First-principles data

At the rev-vdW-DF2 level, CH adsorbed on Ru/Si-terminated CsCl-type RuSi(110) precovered with 14.4 Si per nm² (0.97 nm² cell) (remark: the surface itself rearranges; an adsorbed state may be short-lived) shows a shortest C-Si distance (adsorbate C, surface Si) of 1.89 Å and a C–H bond length in the adsorbate of 1.10 Å.
According to rev-vdW-DF2, the CHCHCCHC adsorbate on the Si termination of HfSi(210) (axis convention b < c < a) has a shortest C-Si distance (adsorbate C, surface Si) of 1.88 Å, a shortest C-Hf distance (adsorbate C, surface Hf) of 2.15 Å, a d_max(C-C) within the adsorbate of 1.43 Å and a C–H bond length in the adsorbate of 1.10 Å.
According to rev-vdW-DF2, CH3NCH2 adsorbed on the (110) facet of Mo5Si3 with Si as the terminating layer has a shortest C-Si distance (adsorbate C, surface Si) of 1.94 Å, a shortest N-Mo distance (adsorbate N, surface Mo) of 2.14 Å, a maximum C-H bond length within the adsorbate of 1.11 Å and a maximum C-N bond length within the adsorbate of 1.48 Å.
According to rev-vdW-DF2, the CH2CHCHC–TiSi2(131) adsorption system (Strukturbericht C54 substrate, Si/Ti termination, Miller indices in the a < b < c setting) has a shortest C-Si distance (adsorbate C, surface Si) of 1.89 Å, a shortest C-Ti distance (adsorbate C, surface Ti) of 2.22 Å, a d_max(C-C) within the adsorbate of 1.44 Å and a maximum C-H bond length within the adsorbate of 1.10 Å.
At the rev-vdW-DF2 level, adsorbed CH3 on the Ni-terminated δ-phase Ni2Si(100) slab (lattice parameters b < a < c) with a preadsorbed PF3 coverage of 2.9 nm⁻² (surface cell area 1.05 nm²) shows a shortest C-Si distance (adsorbate C, surface Si) of 1.97 Å, a shortest C-Ni distance (adsorbate C, surface Ni) of 2.19 Å, a shortest H-Ni distance (adsorbate H, surface Ni) of 1.80 Å and a maximum C-H bond length within the adsorbate of 1.15 Å.
At the rev-vdW-DF2 level, CH2 on CH3-covered, Si-terminated NiSi2(111) (CH3 coverage 5.2 nm⁻²) (surface cell area 1.15 nm²) shows a shortest C-Si distance (adsorbate C, surface Si) of 1.83 Å, a shortest C-Ni distance (adsorbate C, surface Ni) of 2.10 Å and a maximum C-H bond length within the adsorbate of 1.10 Å.
At the rev-vdW-DF2 level, CH3NCH2 adsorbed on Si-terminated Mo3Si(110) precovered with 14.8 Si per nm² (1.35 nm² cell) (remark: the surface itself rearranges; the layer has a lower arrangement that the search missed) shows a shortest C-Si distance (adsorbate C, surface Si) of 1.97 Å, a shortest N-Si distance (adsorbate N, surface Si) of 1.76 Å, a maximum C-H bond length within the adsorbate of 1.11 Å and a C–N bond length in the adsorbate of 1.46 Å.